Simulation summary

Within r2SCAN+SOC, a Zr dopant on a Hf site in rhombohedral Ti2Hf2MoC5 (space group No. 166) (1 in 8) (remark: doubtful: it includes the strain energy of another functional's geometry) is found to have a substitution energy of 0.21 eV. Within r2SCAN, a Cd dopant on an In site (site 3 of 5) in monoclinic Au4In5Sn3 (space group No. 8) (1 in 15) is found to have a substitution energy of -0.02 eV. A N dopant on a S site in hexagonal ordered Hf2Se0.5S0.5 (space group No. 187) (1 in 4) was studied in MS-PBEl (remark: doubtful: it includes the strain energy of another functional's geometry), where its substitution energy equals 1.03 eV. Within r2SCAN+D3(BJ), Zn substituting for Sc (site 1 of 2) in Y3ScO6 (space group R-3) (1 in 4) is found to have a substitution energy of 7.77 eV. Within MACE-MPA-0 (machine-learned potential), Mn substituting for Ir in V6IrNi (space group Pm-3) (1 in 4) is found to have a substitution energy of 1.23 eV. Within PBEsol, a Ti dopant on a vanadium site in tetragonal VW2B2 (space group No. 127) (1 in 6) is found to have a substitution energy of -0.15 eV. Within r2SCAN+rVV10, a Ge dopant on an In site in monoclinic barium indium oxide (Ba2In2O5) (space group No. 15) (1 in 8) is found to have a substitution energy of 0.20 eV. Within SevenNet-l3i5 (machine-learned potential), an In dopant on a Sn site in orthorhombic Ti5Ga2Sn (space group No. 69) (1 in 4) is found to have a substitution energy of 0.83 eV. A Pt dopant on a Ge site in L12 Ni3Ge (1 in 8) was studied in optB86b-vdW (remark: doubtful: it includes the strain energy of another functional's geometry), where its substitution energy equals 1.60 eV. Within r2SCAN, an In dopant on a Hg site in tetragonal mercury(II) selenide (HgSe) (space group No. 136) (1 in 16) (remark: doubtful) is found to have a substitution energy of -0.55 eV. Within LDA, a Mo dopant on a Ge site (next to 3 Co and 6 Ti) in trigonal TiCoGe (space group No. 157) (1 in 9) (remark: doubtful: it includes the strain energy of another functional's geometry) is found to have a substitution energy of 2.71 eV. Within N12, a F dopant on an O site in trigonal SrRuTeO6 (space group No. 149) (1 in 18) (remark: doubtful: it includes the strain energy of another functional's geometry) is found to have a substitution energy of -0.97 eV. A Bi dopant on an As site in tetragonal tantalum monoarsenide (TaAs) (space group No. 109) (1 in 18) was studied in PBEsol, where its substitution energy equals 2.94 eV. Within PET-OMat-S (machine-learned potential), Zn substituting for Mn in MnAu3Cu4 (space group Pmma) (1 in 4) is found to have a substitution energy of -0.43 eV. A Pb dopant on a Ba site in orthorhombic Ba2Sc2O5 (space group No. 55) (1 in 8) was studied in r2SCAN+rVV10, where its substitution energy equals 4.09 eV. Within GAM, a Cd dopant on an Ag site in rhombohedral Y3Ag3SnSe8 (space group No. 166) (1 in 6) (remark: doubtful: it includes the strain energy of another functional's geometry) is found to have a substitution energy of -0.54 eV.